Simulation summary

When Ni(CH2CHCH)/NiSi2(111) (Si-terminated) is calculated with rev-vdW-DF2, the smallest bond length between Ni of the adsorbate and Si of the surface is 2.19 Å, the shortest Ni-Ni bond length at the adsorbate/surface interface is 2.50 Å, the smallest bond length between C of the adsorbate and Si of the surface is 1.90 Å, the longest Ni–C bond in the adsorbed species is 2.08 Å, the d_C–H of the adsorbed species is 1.10 Å and the length of the longest C-C bond within the adsorbed species is 1.52 Å.
We ran rev-vdW-DF2 on Ni(CH3CH(CH3)NC(CH2)NCH(CH3)CH3)(iPr-amd) adsorbed on Ni/Si-terminated NiSi(111) (iPr-amd: N,N'-diisopropylacetamidinate) (remark: some starts fell apart, so it may be short-lived) and found that its smallest bond length between Ni of the adsorbate and Si of the surface is 2.19 Å, its smallest bond length between C of the adsorbate and Si of the surface is 1.99 Å, its smallest bond length between N of the adsorbate and Si of the surface is 1.78 Å, its length of the longest C-C bond within the adsorbed species is 1.54 Å, its longest C–N bond in the adsorbed species is 1.51 Å and its longest Ni–N bond in the adsorbed species is 2.13 Å.